| crystal | space group | method | result |
|---|---|---|---|
| La4AsP2S | Imma | r2SCAN+rVV10 | magnitude of the S quadrupole coupling constant 0.934 MHz; position of the highest-frequency peak in the sulfur NQR spectrum 0.511 MHz |
| potassium lithium cadmium sulfide KLiCdS2 | P3m1 | r2SCAN | B/G 1.74; longitudinal sound velocity 4.53 km s⁻¹; vt 2.59 km s⁻¹; average sound speed v_avg 2.87 km s⁻¹; ΘD 300 K; minimum lattice contribution to the thermal conductivity 0.66 W/(m K) |
| intermetallic Y8CuZn2 | C2/m | r2SCAN | yttrium 4d density of states at the Fermi energy per eV per yttrium atom 0.72; copper 3d density of states at the Fermi energy per eV per copper atom 0.17; zinc 3d density of states at the Fermi energy per eV per zinc atom 0.011 |
| Ba2Rh2Si | C2/c | r2SCAN | compression modulus 45 GPa |